Simulation summary

With r²SCAN+D3(BJ), we obtain for β-GaS (P63/mmc) a lattice constant a of 3.577 Å, a lattice constant c of 15.48 Å, a density of 3.942 g/cm³, a mean distance to the nearest neighbour of 2.326 Å, a shortest distance from Ga to its first shell of neighbours of 2.326 Å and a longest distance from Ga to its first shell of neighbours of 2.433 Å. Experiment gives it a = 3.586 Å (GaS type) and a density of 3.86 g/cm³ (hexagonal (lamellar)).
With r2SCAN meta-GGA, we obtain for MgPbSn2Te4 (P2/m) a lattice constant a of 7.718 Å, a lattice constant b of 4.479 Å, a lattice constant c of 7.772 Å, a density of 6.415 g/cm³, a mean distance to the nearest neighbour of 3.113 Å and a β of the conventional cell of 109.3 °.
Calculations on Y2PtTe (R-3m) with r2SCAN meta-GGA yield a lattice constant a of 4.152 Å, a lattice constant c of 21.79 Å, a density of 7.665 g/cm³ and a mean distance to the nearest neighbour of 2.932 Å.
Calculations on tetragonal MnGaSi (I4/mmm) (ε_biax = -1% in the (001) plane) with r2SCAN meta-GGA yield a lattice constant a of 2.911 Å, a lattice constant c of 18.44 Å, a density of 6.490 g/cm³, a mean distance to the nearest neighbour of 2.386 Å, a shortest distance from Si to its first shell of neighbours of 2.317 Å and a longest distance from Si to its first shell of neighbours of 2.911 Å.
Calculations on cubic Na3NbSe4 (I-43m) with DFT (PBEsol) yield a lattice constant a of 7.352 Å, a density of 3.992 g/cm³ and a mean distance to the nearest neighbour of 2.639 Å.
With r2SCAN meta-GGA, we obtain for monoclinic Mg6IrRh2Cu3 (C2/m) (at p = 3 GPa) a lattice constant a of 8.678 Å, a lattice constant b of 6.139 Å, a lattice constant c of 6.782 Å, a density of 7.036 g/cm³, a mean distance to the nearest neighbour of 2.650 Å and a shortest distance from Mg to its first shell of neighbours of 2.647 Å.
Calculations on Ga2BAs3 (I-4m2) with r2SCAN meta-GGA yield a lattice constant a of 3.774 Å, a lattice constant c of 16.46 Å, a density of 5.312 g/cm³, a mean distance to the nearest neighbour of 2.300 Å, a shortest distance from B to its first shell of neighbours of 2.201 Å and a longest distance from B to its first shell of neighbours of 2.201 Å.
Calculations on monoclinic Y3Zn2Ga (C2/m) with r2SCAN meta-GGA yield a lattice constant a of 8.727 Å, a lattice constant b of 5.041 Å, a lattice constant c of 6.191 Å, a density of 5.697 g/cm³, a mean distance to the nearest neighbour of 3.033 Å and a mean distance from Ga to its 8 nearest neighbours of 3.086 Å.